When AgFe$_3$Se$_5$ (silver iron selenide) (Cm, no. 8) is calculated with DFT-r2SCAN, the largest atomic moment is 3.43 μB, the magnetisation is 0.00 T and the lead of parallel spins over the best other order is -434 meV per magnetic atom.
We ran r2SCAN+rVV10 on HRbSeV (P4/mmm, no. 123) and found that its energy above competing phases is 89 meV/atom.
We ran DFT-PBE on Ca2ZnN2 (I4/mmm) and found that its magnetic moment is 0.00 μB per atom.
When anti-PbO-type CoS (double counting: fixed, kelvin: 600) is calculated with PBEsol+DMFT at 600 K with a fixed double counting, paramagnetic, the paramagnet's gap by DMFT is 0.0 eV, the mass enhancement by DMFT is 1.5, the electronic heat capacity coefficient γ by DMFT, per formula unit is 9.6 mJ/(mol K²), the paramagnet's largest lasting local moment along one axis by DMFT is 0.3 μB and the largest instantaneous local moment along one axis by DMFT is 1.51 μB.